free pair of neutral fluorine and copper atoms, lowest electronic state found, relative to the separate atoms / scalar-relativistic LDA (remark: not checked against measurements) / interaction energy (0.15 Å apart): 8892.8 eV / interaction energy (0.2 Å apart): 5038.1 eV / interaction energy (0.25 Å apart): 3151.8 eV / interaction energy (0.3 Å apart): 2123.4 eV / interaction energy (0.35 Å apart): 1444.2 eV / interaction energy (0.4 Å apart): 984.7 eV